When CsLi2BiBr6 (R-3) (+1% biaxial strain in the (10-10) plane) is calculated with PBEsol, the static relative permittivity is 9.0. When HfPdSi (C2/m) is calculated with SCAN, the calculated VBM–CBM gap is 0.00 eV.